Calculated properties

Mg-doped antipolar orthorhombic Pbca Hf0.5Zr0.5O2 with 3.12% Mg on the cation sites and 1.56% charge-compensating O vacancies on the O sites (εxx = εyy = +3% referred to the polar phase's (111) plane, this phase's own lowest-energy orientation, one SQS realization, Zr16Hf15MgO63) was studied in r²SCAN+rVV10, where its effective number of nearest neighbors of Mg equals 5.7, its average first-shell bond length of Mg equals 2.159 Å, its effective number of nearest neighbors of Hf equals 6.7, its average first-shell bond length of Hf equals 2.147 Å, its effective number of nearest neighbors of Zr equals 6.6 and its average first-shell bond length of Zr equals 2.166 Å. antipolar orthorhombic (Pbca) HfO2 with Mg on 3.12% of the cation sites and compensating vacancies on 1.56% of the O sites (clamped to the polar phase's (001) plane at 0% biaxial strain, in its own lowest orientation, one quasi-random Hf31MgO63 cell) was studied in r²SCAN+rVV10, where its effective number of nearest neighbors of Mg equals 5.9, its average first-shell bond length of Mg equals 2.131 Å, its effective number of nearest neighbors of Hf equals 6.8, its average first-shell bond length of Hf equals 2.133 Å, its effective number of nearest neighbors of O equals 3.5 and its average first-shell bond length of O equals 2.132 Å. rocksalt MgO with 2 Mg replaced by Be in a supercell of 16 formula units (single quasirandom supercell, space group P1, (111) film with in-plane lattice fixed to that of NbN) was studied in r²SCAN+rVV10 (remark: not checked against measurements), where its effective number of neighbours coordinating magnesium equals 5.7, its largest magnesium shift from the ideal position equals 0.20 Å and its largest oxygen shift from the ideal position equals 0.29 Å. Within r²SCAN+rVV10, a perovskite SrTiO3 supercell of 8 formula units with 1 Ti replaced by Mg and another 2 by Ta (minimum-energy configuration among those examined, symmetry P1, at zero applied stress) (remark: not checked against measurements; its symmetry isn't settled) is found to have an effective number of neighbours coordinating magnesium of 6, a largest magnesium shift from the ideal position of 0.02 Å, an average bond length dav of Ta of 1.973 Å, a d_min of Ta bonds of 1.932 Å, an effective number of neighbours coordinating tantalum of 5.9 and a largest tantalum shift from the ideal position of 0.02 Å.